{"formula": "cubic cesium lithium aluminum chloride Cs2LiAlCl6", "sg": "Fm-3m, cubic", "case": "(111) biaxial strain, ε = +0.75%", "xc": "HSE06 hybrid DFT", "lowest zone-center optical phonon frequency (negative if imaginary) [1/cm]": -73.23}
{"formula": "tetragonal Hg1 K2 Se4 Si1", "sg": "I-42m, tetragonal", "case": "uniaxial strain ∥ [001]: +2.4%, transverse dimensions constant", "xc": "vdW-DF2", "E_strained − E_unstrained [meV per atom]": 3.122, "uniaxial stress σ (positive in tension) [GPa]": 1.386}